First-principles data

intermetallic Ca$_{2}$CuZn$_{3}$Al$_{4}$ (P$\bar{4}$m2, tetragonal) was studied in r²SCAN, where its mean atomic volume equals 18.9 Å3/atom. Within r2SCAN+U, RbLiNpO3 (Cmcm) is found to have a mean atomic volume of 16.4 Å3/atom.